Computed values

With HSE06, we obtain for a Ni_i center in alpha-gallium sesquioxide [R-3c] (charge +2, 2 unpaired electrons) a Ni-O bond length (6 nearest O atoms) of 2.02 Å, a Ni–O bond-stretching stiffness for each of the 6 O atoms closest to Ni of 5.6 eV/Å², a Ni-Ga bond length (2 nearest Ga atoms) of 2.33 Å and a Ni–Ga bond-stretching stiffness for each of the 2 Ga atoms closest to Ni of 8.4 eV/Å².